{"formula": "InHfIrO6", "sg": "P42nm", "xc": "r2SCAN", "elastic tensor component C11 [GPa]": 262, "elastic tensor component C12 [GPa]": 191, "elastic tensor component C13 [GPa]": 171, "elastic tensor component C33 [GPa]": 403, "elastic tensor component C44 [GPa]": 90.6, "elastic tensor component C66 [GPa]": 183}
{"formula": "TlGeS2", "sg": "Pnma", "xc": "r2SCAN+rVV10", "elastic tensor component C44 [GPa]": 6.7, "elastic tensor component C55 [GPa]": 9.5, "elastic tensor component C66 [GPa]": 9.6}
{"formula": "DyNiGa", "sg": "Pnma", "xc": "r2SCAN", "elastic tensor component C11 [GPa]": 142, "elastic tensor component C12 [GPa]": 48.4, "elastic tensor component C13 [GPa]": 78.6, "elastic tensor component C22 [GPa]": 171, "elastic tensor component C23 [GPa]": 103, "elastic tensor component C33 [GPa]": 140}
{"formula": "Ho2Al3Si2", "sg": "C2/m", "xc": "r2SCAN", "elastic tensor component C46 [GPa]": 1.3}
{"formula": "Co3Ge", "sg": "Cmcm", "xc": "r2SCAN", "elastic tensor component C11 [GPa]": 262, "elastic tensor component C12 [GPa]": 188, "elastic tensor component C13 [GPa]": 195, "elastic tensor component C22 [GPa]": 274, "elastic tensor component C23 [GPa]": 83.4, "elastic tensor component C33 [GPa]": 314}
{"formula": "Ag3Bi3InS8", "sg": "R-3m", "xc": "r2SCAN", "elastic tensor component C11 [GPa]": 106, "elastic tensor component C12 [GPa]": 51.9, "elastic tensor component C13 [GPa]": 45.9, "elastic tensor component C33 [GPa]": 81.9, "elastic tensor component C44 [GPa]": 14.0, "elastic tensor component C14 [GPa]": 3.1}
{"formula": "ScFe2RuC", "sg": "P4/mmm", "xc": "r2SCAN", "elastic tensor component C11 [GPa]": 322, "elastic tensor component C12 [GPa]": 87.9, "elastic tensor component C13 [GPa]": 88.7, "elastic tensor component C33 [GPa]": 409, "elastic tensor component C44 [GPa]": 64.2, "elastic tensor component C66 [GPa]": 86.3}
{"formula": "ThWB4", "sg": "Cmmm", "xc": "r2SCAN", "elastic tensor component C11 [GPa]": 496, "elastic tensor component C12 [GPa]": 83.2, "elastic tensor component C13 [GPa]": 140, "elastic tensor component C22 [GPa]": 488, "elastic tensor component C23 [GPa]": 134, "elastic tensor component C33 [GPa]": 417}
{"formula": "Y3Mg2Zn2", "sg": "C2/m", "xc": "r2SCAN", "elastic tensor component C11 [GPa]": 109, "elastic tensor component C12 [GPa]": 28.0, "elastic tensor component C13 [GPa]": 22.5, "elastic tensor component C22 [GPa]": 91.2, "elastic tensor component C23 [GPa]": 37.1, "elastic tensor component C33 [GPa]": 87.5}
{"formula": "ScTiRh2", "sg": "P4/mmm", "xc": "r2SCAN", "remark": "elastically unstable", "elastic tensor component C11 [GPa]": 252, "elastic tensor component C12 [GPa]": 131, "elastic tensor component C13 [GPa]": 136, "elastic tensor component C33 [GPa]": 254, "elastic tensor component C44 [GPa]": 58.1, "elastic tensor component C66 [GPa]": -18.3}
{"formula": "FeV4O12", "sg": "P1", "xc": "r2SCAN+U", "elastic tensor component C45 [GPa]": 3.4, "elastic tensor component C46 [GPa]": -2.1, "elastic tensor component C56 [GPa]": 0.7}
{"formula": "tantalum pentafluoride (TaF5)", "sg": "Pnma", "xc": "r2SCAN+rVV10", "elastic tensor component C44 [GPa]": 14.1, "elastic tensor component C55 [GPa]": 0.7, "elastic tensor component C66 [GPa]": 9.6}